Within DFT (r2SCAN), Ge on Zr's site in PbZrO3 (Pbam) is found to have a Bader charge on Ge for defect charge state q = +4 of 2.47 e, a Bader charge on Ge for defect charge state q = 0 of 2.49 e and a Bader charge on Ge for defect charge state q = -2 of 1.37 e.